gas-phase oxidative-addition pathway from W(CO)5 + HBr to WHBr(CO)5 | ωB97X-D3(BJ) (remark: the path may end in a higher isomer of the product) | Hirshfeld charge at the W center of the product: 0.07 e